| Compound | Space group | System | Theory | Remark | Ionization energy [eV] |
|---|---|---|---|---|---|
| (010)-oriented KTlCdSnTe4 surface | I222 | 4.2 Å film | DFT-r2SCAN | - | 5.54 |
| (11-20)-oriented Mg2Zn3Se4Te surface | R3m | 8.2 Å film | WC | - | 5.71 |
| (11-20)-oriented Cd2ZnSSe2 surface | P3m1 | 8.3 Å film | DFT-r2SCAN | - | 6.10 |
| (010)-oriented HgGeSe surface | P21/m | 4.0 Å film | DFT (LDA) | - | 5.11 |
| (11-20)-oriented CdHgSeTe surface | R3m | 6.7 Å film | HSEsol | - | 5.79 |
| (010)-oriented dithallium tritelluride surface | C2/c | 9.7 Å film | DFT-PBEsol | - | 4.60 |
| ε-indium(II) selenide | - | 2D sheet, 1 layer | r²SCAN+D3(BJ) | - | 6.24 |
| (100)-oriented PbSn4Se5 surface | C2/m | 12.2 Å film | DFT (LDA) | doubtful: the cells may differ in a second way, such as a distortion that only some of them made, so their differences needn't come from the stated change | 5.23 |